When silicon-site arsenic in trigonal Si₂V (space group P3₁12, trigonal) (1 out of 18) is calculated with DFT (r2SCAN), the electronic density of states near the Fermi level (within about 0.4 eV) is 0.441 states/eV per atom.
When cubic ordered Sr₀.₅Ca₀.₅ (space group Pm-3m, cubic) is calculated with PBEsol+D3 (remark: doubtful), the electronic density of states near the Fermi level (within about 0.4 eV) is 1.360 states/eV per atom.
We ran DFT (PBEsol) on a neutral platinum antisite on the nickel site (site 2 of 2) in tetragonal Al₃CuNiPt (space group I4/mmm, tetragonal) (cell size N_atoms = 24) and found that its electronic density of states near the Fermi level (within about 0.4 eV) is 0.267 states/eV per atom.
When nickel-site copper (next to 2 Fe and 10 Ni) in orthorhombic FeNi₃ (space group Cmmm, orthorhombic) (dopant: Cu, 16.7%) is calculated with DFT (LDA), the electronic density of states near the Fermi level (within about 0.4 eV) is 1.117 states/eV per atom, the spin polarization P close to the Fermi level is -47.31 %, the net spin magnetisation per cell is 7.893 Bohr magnetons and the maximum local spin moment is 2.557 Bohr magnetons.
When rhombohedral CoGe₄Ni (space group R-3m, rhombohedral) is calculated with DFT (PBEsol), the electronic density of states near the Fermi level (within about 0.4 eV) is 0.361 states/eV per atom.
When neutral interstitial germanium in hexagonal Ge₃Ti₅ (space group P6₃/mcm, hexagonal) (cell size N_atoms = 32) is calculated with DFT (PBEsol), the electronic density of states near the Fermi level (within about 0.4 eV) is 0.674 states/eV per atom.
When orthorhombic CNTi₄ (space group Cmmm, orthorhombic) is calculated with DFT (PBE), the electronic density of states near the Fermi level (within about 0.4 eV) is 0.553 states/eV per atom.
When trigonal CoNiTe₂ (space group P-3m1, trigonal) is calculated with DFT (r2SCAN), the electronic density of states near the Fermi level (within about 0.4 eV) is 0.677 states/eV per atom.
We ran DFT (PBEsol) on vanadium-site indium in rhombohedral C₂SiV (space group R3m, rhombohedral) (1 out of 7) and found that its electronic density of states near the Fermi level (within about 0.4 eV) is 0.421 states/eV per atom.
When monoclinic ordered TiGe₀.₅Si₁.₅ (space group C2, monoclinic) is calculated with DFT (PBE), the electronic density of states near the Fermi level (within about 0.4 eV) is 0.360 states/eV per atom.
When nickel-site gold in L12 Ni₃Pd (space group Pm-3m, cubic) (dopant: Au, 4.17%) is calculated with DFT (PBE), the electronic density of states near the Fermi level (within about 0.4 eV) is 1.545 states/eV per atom, the spin polarization P close to the Fermi level is -63.27 %, the net spin magnetisation per cell is 17.53 Bohr magnetons and the maximum local spin moment is 0.708 Bohr magnetons.
When NiCu2Au (space group P2/m) is calculated with DFT (PBE), the electronic density of states near the Fermi level (within about 0.4 eV) is 0.600 states/eV per atom.
When Ag substituting for Ca in CaZn2Sb2 (space group P-3m1) (1 in 6) is calculated with DFT (r2SCAN), the electronic density of states near the Fermi level (within about 0.4 eV) is 0.123 states/eV per atom.
When monoclinic Ir₃O₈Sn (space group P2/m, monoclinic) is calculated with DFT (r2SCAN), the electronic density of states near the Fermi level (within about 0.4 eV) is 0.405 states/eV per atom.
When cubic FeTi (space group Pm-3m, cubic) is calculated with DFT (PBE), the electronic density of states near the Fermi level (within about 0.4 eV) is 0.365 states/eV per atom.
When a neutral Sn-on-Ca antisite in CaLaSn (space group P63/mmc) (36-atom cell) is calculated with DFT (r2SCAN), the electronic density of states near the Fermi level (within about 0.4 eV) is 0.611 states/eV per atom.
We ran DFT (r2SCAN) on a neutral missing silicon atom in FeB-type LaSi (cell size N_atoms = 32) and found that its electronic density of states near the Fermi level (within about 0.4 eV) is 0.824 states/eV per atom.
We ran revPBE on Hf4SiCN2 (space group C2/m) and found that its electronic density of states near the Fermi level (within about 0.4 eV) is 0.319 states/eV per atom.
When arsenic-site sulfur in orthorhombic As₄GeRb₂Zn₃ (space group C222, orthorhombic) (dopant: S, 25%) is calculated with PBE+D3(BJ), the electronic density of states near the Fermi level (within about 0.4 eV) is 0.157 states/eV per atom.
When Cu substituting for Ni (site 3 of 3) in Fe2Co3Ni3 (space group Pmmm) (1 in 12) is calculated with DFT (PBEsol), the electronic density of states near the Fermi level (within about 0.4 eV) is 0.878 states/eV per atom, the spin polarization P close to the Fermi level is -42.78 %, the net spin magnetisation per cell is 46.8 Bohr magnetons and the maximum local spin moment is 2.649 Bohr magnetons.
When cadmium-site aluminum (12-fold site) in cubic Cd₁₃K (space group Fm-3c, cubic) (1 out of 26) is calculated with revPBE (remark: doubtful: the k-mesh, or the interpolation on it, may be too coarse), the electronic density of states near the Fermi level (within about 0.4 eV) is 0.211 states/eV per atom.
We ran DFT (PBEsol) on Pb substituting for Al in NbRu2Al (space group Fm-3m) (1 in 8) and found that its electronic density of states near the Fermi level (within about 0.4 eV) is 0.313 states/eV per atom.
We ran PBEsol+D3(BJ) on copper-site aluminum (site 1 of 5) in monoclinic Cu₅MgS₆ (space group Cm, monoclinic) (dopant: Al, 6.67%) and found that its electronic density of states near the Fermi level (within about 0.4 eV) is 0.708 states/eV per atom.
When a sheet of NbPtS4 is calculated with WC, the electronic density of states near the Fermi level (within about 0.4 eV) is 0.484 states/eV per atom.